{"formula": "H interstitial at the asymmetric Σ75 (3 -4 0)/(2 -11 10) grain boundary in bcc Mo (52.2°)", "case": "number 190 of 210 candidate sites, most stable first, ranked by a machine-learned force field, solute areal density 0.67 nm⁻²", "xc": "r2SCAN", "remark": "not checked against measurements", "binding energy relative to the solute's most stable bulk Mo site, negative when bound [eV]": -0.07}
{"formula": "P diffusion along the coincidence interface of Mo(001) with TiN(001)", "case": "coincidence-site match of 8:9 surface cells, θ = 45°, TiN strain -0.7%, -0.7%", "xc": "PBEsol", "remark": "the same calculation in r2SCAN missed its lab check; an idealized interface", "ΔE for moving the solute from its most stable bulk Mo site to the segregation site (negative = downhill) [eV]": -2.44}